Calculated properties

1. H-covered (0001) surface of 4H-SiC, neutral Sn atom on Si's site, 0.98 nm² cell: rev-vdW-DF2//r²SCAN+rVV10 (remark: r2SCAN+rVV10 missed its lab check) segregation energy from the fifth atomic layer to the top atomic layer (negative if favourable) -0.64 eV, segregation energy from the fifth atomic layer to the third atomic layer (negative if favourable) -0.15 eV
2. 4H-SiC(000-1) with hydrogen surface termination, neutral P atom on C's site, 0.98 nm² cell: r²SCAN+rVV10 (remark: this method missed its lab check; a state is metallic, and so sensitive to the k-mesh) segregation energy from the fifth atomic layer to the top atomic layer (negative if favourable) -0.84 eV, segregation energy from the fifth atomic layer to the third atomic layer (negative if favourable) -0.17 eV, segregation energy from the fifth atomic layer to the top atomic layer, with that site's H gone to the gas as ½ H2 (negative if favourable) -2.68 eV
3. clean (11-20) surface of GaN, neutral Al atom on Ga's site, 1.14 nm² cell: ωB97M-V//r²SCAN+rVV10 (remark: r2SCAN+rVV10 missed its lab check) segregation energy from the fifth atomic layer to the top atomic layer (negative if favourable) 0.26 eV, segregation energy from the fifth atomic layer to the second atomic layer (negative if favourable) -0.05 eV, segregation energy from the fifth atomic layer to the third atomic layer (negative if favourable) 0.03 eV, segregation energy from the fifth atomic layer to the fourth atomic layer (negative if favourable) -0.01 eV
4. H-covered (0001) surface of 4H-SiC, neutral B atom on Si's site, 0.98 nm² cell: rev-vdW-DF2//r²SCAN+rVV10 (remark: r2SCAN+rVV10 missed its lab check) segregation energy from the fifth atomic layer to the top atomic layer (negative if favourable) -0.15 eV, segregation energy from the fifth atomic layer to the third atomic layer (negative if favourable) 0.04 eV, segregation energy from the fifth atomic layer to the top atomic layer, with that site's H gone to the gas as ½ H2 (negative if favourable) -1.38 eV
5. clean (11-20) surface of GaN, neutral C atom on N's site, 1.14 nm² cell: RPBE//r²SCAN+rVV10 (remark: r2SCAN+rVV10 missed its lab check) segregation energy from the fifth atomic layer to the top atomic layer (negative if favourable) -0.78 eV, segregation energy from the fifth atomic layer to the second atomic layer (negative if favourable) -0.36 eV, segregation energy from the fifth atomic layer to the third atomic layer (negative if favourable) -0.14 eV, segregation energy from the fifth atomic layer to the fourth atomic layer (negative if favourable) -0.19 eV
6. clean GaN(11-20), neutral Zn atom on Ga's site, 1.14 nm² cell: HSE06-D3(BJ)//r²SCAN+rVV10 (remark: r2SCAN+rVV10 missed its lab check; may include the trapping of the dopant's carrier) segregation energy from the fifth atomic layer to the top atomic layer (negative if favourable) -1.07 eV, segregation energy from the fifth atomic layer to the second atomic layer (negative if favourable) -0.48 eV, segregation energy from the fifth atomic layer to the third atomic layer (negative if favourable) -0.10 eV, segregation energy from the fifth atomic layer to the fourth atomic layer (negative if favourable) -0.16 eV
7. clean GaAs(111)A-2×2, neutral Zn atom on Ga's site, 1.66 nm² cell: RPBE//r²SCAN+rVV10 (remark: r2SCAN+rVV10 missed its lab check; a carrier lies partly on the slab's underside) segregation energy from the fifth atomic layer to the top atomic layer (negative if favourable) -0.21 eV, segregation energy from the fifth atomic layer to the third atomic layer (negative if favourable) -0.06 eV
8. pristine AlN(11-20), neutral Si atom on Al's site, 1.07 nm² cell: RPBE//r²SCAN+rVV10 (remark: r2SCAN+rVV10 missed its lab check; the reference has a trapped carrier, so it depends on that one's depth) segregation energy from the fifth atomic layer to the top atomic layer (negative if favourable) -1.37 eV, segregation energy from the fifth atomic layer to the second atomic layer (negative if favourable) -0.74 eV, segregation energy from the fifth atomic layer to the third atomic layer (negative if favourable) -0.46 eV
9. clean GaAs(111)A-2×2, neutral In atom on Ga's site, 1.66 nm² cell: RPBE//r²SCAN+rVV10 (remark: r2SCAN+rVV10 missed its lab check) segregation energy from the fifth atomic layer to the top atomic layer (negative if favourable) -0.10 eV, segregation energy from the fifth atomic layer to the third atomic layer (negative if favourable) -0.08 eV
10. 4H-SiC(000-1) with hydrogen surface termination, neutral S atom on C's site, 0.98 nm² cell: rev-vdW-DF2//r²SCAN+rVV10 (remark: r2SCAN+rVV10 missed its lab check; other bonds change too; the dopant has lost some of that site's bonds) segregation energy from the fifth atomic layer to the top atomic layer (negative if favourable) -1.78 eV
11. 4H-SiC(0001) with hydrogen surface termination, neutral Ga atom on Si's site, 0.98 nm² cell: rev-vdW-DF2//r²SCAN+rVV10 (remark: r2SCAN+rVV10 missed its lab check; a state is metallic, and so sensitive to the k-mesh) segregation energy from the fifth atomic layer to the top atomic layer (negative if favourable) 0.06 eV, segregation energy from the fifth atomic layer to the third atomic layer (negative if favourable) 0.03 eV, segregation energy from the fifth atomic layer to the top atomic layer, with that site's H gone to the gas as ½ H2 (negative if favourable) -0.79 eV